[r2SCAN+rVV10] acetic acid adsorbed on fluorinated α-Al2O3(0001), with 15.3 bridging F per nm², molecular adsorption, coverage 0.73 nm⁻²: shortest nonbonded distance from O of the adsorbed species to F of the substrate surface = 2.89 Å, largest change in d(C–H) from the free to the adsorbed molecule = 0.002 Å, largest change in d(C–O) from the free to the adsorbed molecule = 0.002 Å, largest change in d(O–H) from the free to the adsorbed molecule = 0.001 Å